DFT results

## TiTaW$_{2}$Co$_{12}$ intermetallic [Amm2, orthorhombic], neutral Co monovacancy (site 2 of 6), 32 atoms per supercell
r²SCAN results
density of states within about 0.4 eV of the Fermi level: 0.803 states/eV per atom

## Y2CuGa [Fm-3m], (110) surface, 9.9 Å film
PBEsol results
surface energy: 1.17 J/m²

## Ca$_{2}$Cu$_{2}$Si (calcium copper silicide) [C2/c, monoclinic]
PET-OMat-S (machine-learned potential) results
bulk modulus: 56 GPa

## TiAl$_{2}$ intermetallic [Pmmn, orthorhombic]
LDA results
density of states within about 0.2 eV of the Fermi level: 0.714 states/eV per atom